Computed values

Formula & Symmetry & Case & Theory & Result \\
\hline
half-Heusler RhScTe & - & - & Meep, on r2SCAN with the gap of HSE06 & wire-grid extinction ratio (ER) at λ = 365 nm 34.0 dB; pass-axis transmittance of the wire grid at 365 nm 64 % \\
ZnVN2 & I-42d & (101) surface & r2SCAN meta-GGA & surface energy γ 1.6 J/m^2 \\
ordered In$_{1.5}$Ga$_{0.5}$O$_{3}$ & R$\bar{3}$ & - & a thermal average over PBEsol's bands (fitted to HSE06's) & electron conductivity mass m*$_{c}$ from the HSE06 band structure 0.237 m_0 \\
AgSi$_{4}$As$_{3}$ & P$\bar{4}$3m & - & r2SCAN meta-GGA & formation energy from the elements 0.2 eV atom⁻¹ \\